compound & symmetry & system & functional & remark & result \\
\hline
c-boron nitride & - & boron–nitrogen divacancy, charge +2, spin 1, about C3v symmetry, nucleus: B with 4 N at 1.52 to 1.58 Å, 1.52 Å from the atom with the most spin, mean of 6 alike & r2SCAN on HSE06 geometries & in a test radical the isotropic part was over 25% off the all-electron value & isotropic ¹¹B hyperfine coupling a -8.71 MHz; axial ¹¹B hyperfine coupling b (A∥ = a + 2b) 1.43 MHz \\
4H-SiC & P63mc & B on Si's site next to a vacancy of C, 4H polytype, charge 0, spin 1/2, on the hexagonal site of C and the quasi-cubic site of Si, about Cs symmetry, nucleus: B with 3 C at 1.63 to 1.64 Å, part of the defect, 3.54 Å from the atom with the most spin & PBEsol on HSE06 geometries & - & isotropic ¹¹B hyperfine coupling a -0.46 MHz; axial ¹¹B hyperfine coupling b (A∥ = a + 2b) 0.60 MHz; quadrupole coupling eQVzz/h of ¹¹B 3.74 MHz; net spin on the atom (in its Voronoi cell) 0.007 electrons \\